Computed values

Task: estimate the r2SCAN result for triclinic Ba4TiN4 in P-1.
Answer: electron effective mass m* along a direction tilted 28° from the reciprocal axis a* 0.55 m_0, electron effective mass at 11° from the b axis 0.85 m_0 and effective electron mass at 7° to the [1−11] direction 3.5 m_0

Task: estimate the r²SCAN+U result for K2VO(P2O7) in P4bm.
Answer: m_e* in the ab plane 20 m_0

Q: What does r2SCAN give for tetragonal germanium(IV) oxide (GeO2) in I-42d?
A: The m_e* in the ab plane is 0.52 m_0 and the conduction-band effective mass along c is 0.46 m_0.

Q: What does r²SCAN+U+rVV10 give for trigonal TlCrSnCl6 in P312?
A: The m_e* in the ab plane is 4.4 m_0 and the conduction-band effective mass along c is 4.0 m_0.

Task: estimate the r2SCAN result for monoclinic NaCr(SeO4)2 in C2/m.
Answer: b-axis electron effective mass 1.1 m_0 and electron effective mass along the a axis 2.8 m_0

Task: estimate the r²SCAN+rVV10 result for trigonal LiTlNbCl6 in P-31c.
Answer: m_e* in the ab plane 2.5 m_0 and conduction-band effective mass along c 1.2 m_0

Q: What does r2SCAN give for tetragonal NaGdMo2O8 in I-4?
A: The m_e* in the ab plane is 1.6 m_0 and the conduction-band effective mass along c is 40 m_0.

Q: What does r2SCAN give for monoclinic RbEuW2O8 in C2/c?
A: The electron effective mass m* along a direction tilted 8° from the reciprocal axis a* is 6.9 m_0 and the b-axis electron effective mass is 30 m_0.

Q: What does r²SCAN+U give for triclinic Sr2ZrWO6 in P-1?
A: The conduction-band effective mass at 3° from the a axis is 0.46 m_0, the electron effective mass at 3° from the b axis is 0.48 m_0 and the out-of-plane (⊥ ab) electron effective mass m* is 18 m_0.

Task: estimate the r²SCAN+rVV10 result for monoclinic R-13B1 (CBrF3) in P21/c.
Answer: effective electron mass at 4° to the [10−1] direction 3.0 m_0, b-axis electron effective mass 3.1 m_0 and effective electron mass at 3° to the [101] direction 6.8 m_0

Task: estimate the r²SCAN+rVV10 result for tetragonal BiGa2Te4 in I4/m.
Answer: m_e* in the ab plane 0.58 m_0 and conduction-band effective mass along c 1.1 m_0

Task: estimate the r2SCAN result for SrCa2IrO5 in Immm.
Answer: electron effective mass along the a axis 0.32 m_0